Q: What does HSE give for V_P near the interface of HfO2 with the In-terminated (001) face of InP (interface 1, upper (001) surface of InP, cation-terminated, adjoining HfO2: site 8.0 Å within InP, bonded to 4 In) (remark: one site in one model; this method missed its lab check)?
A: The isotropic hyperfine coupling constant A_iso of the 115In nucleus with the most spin density, charge state +2 is 1120.5 MHz.

Task: estimate the HSE result for an As vacancy near the interface of In0.5Al0.5As strained in-plane to the In0.5Ga0.5As(001) lattice (9.5 Å from interface 2 on the In0.5Ga0.5As side, at a site with 2 Ga and 2 In nearest neighbours) (remark: one site in one model; this method missed its lab check).
Answer: isotropic hyperfine coupling constant A_iso of the 115In nucleus with the most spin density, charge state +2 397.6 MHz